Computed values

1. PtTe [R-3m], bromine-for-tellurium substitution (BrTe), on 1 of 14 sublattice sites: r2SCAN+D3(BJ) substitutional energy 0.34 eV
2. ZrTa2C3 [P-3m1], neutral carbon-site vacancy (VC) (next to 6 Ta), 24-atom host supercell: r2SCAN meta-GGA DOS near EF (about ±0.4 eV) 0.281 states/eV per atom
3. ordered W0.75Mo0.25STe0.5Se0.5 [Pm]: DFT-LDA (remark: doubtful: it includes the strain energy of another functional's geometry) formation enthalpy -0.70 eV atom⁻¹
4. Ba2Li2CS [P-6m2], (11-20)-oriented surface, 6.2 Å thick: r2SCAN meta-GGA calculated bandgap 0.34 eV
5. Ti2GaC MAX phase [P6_3/mmc], boron-for-carbon substitution (BC), 12.5% B-doped: DFT (PBEsol) DOS near EF (about ±0.4 eV) 0.410 states/eV per atom
6. Sc2Te3 [R-3m], sheet, 3 layers: vdW-DF-cx hole eff. mass (directional harmonic avg.) 0.163 m₀
7. MgSiO3 [C2/m], (100)-oriented surface, 6.3 Å thick: DFT (PBE) mean nearest-neighbour distance 1.725 angstrom, distance between the top and bottom atomic planes of the slab 5.849 angstrom, shortest nearest-neighbor distance 1.635 angstrom
8. α-cristobalite-like CO2 [P41212], (100) surface, 4.1 Å film: DFT-LDA ionization energy 8.36 eV